Computed values

When GeAlGaO4 (Cc, No. 9) is calculated with HSE06, the calculated band gap Eg is 5.07 eV. We ran SCAN+rVV10 on Hg4SnPb3S4 (P3m1, No. 156) and found that its atomic volume is 27.2 Å3/atom. When Cd3HgSSe3 (Pm, No. 6) is calculated with r2SCAN-L, the atomic volume is 28.6 Å3/atom. We ran LDA on HfTiP (P-62m, No. 189) and found that its density of electronic states g(E) within roughly 0.2 eV on either side of the Fermi level is 0.884 states/eV per atom.